Calculated properties

GGA-PBE gives MgZn4SeTe4(100) (Imm2) (4.4 Å thick film) a calculated bandgap energy of 1.89 eV.
GGA-PBE predicts that corundum-type diindium trioxide(0001) (R-3c) (7.4 Å thick film) has a calculated bandgap energy of 1.51 eV. When bulk In2O3 (corundum type, R-3c) is measured, the band gap is 3.0 eV (approximate).
r²SCAN predicts that a slab cut parallel to the (100) plane of HfSi (hafnium monosilicide) (thickness ≈ 10 Å, Zr substituted for the outermost Hf) has a calculated bandgap energy of 0.00 eV.
LDA gives W4Mo(100) (C2/m) (19.3 Å thick film) a calculated bandgap energy of 0.00 eV.
RPBE gives the (010) surface of AlIn5As6 (Cm) (19.1 Å film) a calculated bandgap energy of 0.66 eV.
PBE0@PBE gives the (11-20) surface of Cd2SeTe (P3m1) (4.4 Å film) a calculated bandgap energy of 3.65 eV.
HSE06 predicts that the (100) surface of Al3As2Sb (I-4m2) (6.3 Å film) has a calculated bandgap energy of 0.54 eV.
HSE06@PBE predicts that a two-dimensional structure of SnPtS4 (C2/m) (4-layer-thick film) has a calculated bandgap energy of 1.60 eV.
HSE06@PBE predicts that AlIn4Ga3N8 (P-4) has a calculated bandgap energy of 1.44 eV.
r²SCAN gives Cs2SnBrCl5(100) (I4mm) (7.4 Å thick film) a calculated bandgap energy of 3.08 eV.
HSE06 predicts that a sheet of Sn3GeC4 has a calculated bandgap energy of 2.22 eV.
r²SCAN predicts that Cd3SeS2(100) (Imm2) (6.3 Å thick film) has a calculated bandgap energy of 2.06 eV.